DFT results

With mBEEF, we obtain for Ti<sub>5</sub>Co<sub>4</sub>Al intermetallic in P4/mmm (remark: doubtful) a density of states within about 0.2 eV of the Fermi level of 0.655 states/eV per atom and a spin polarisation near the Fermi level of 34.04 %.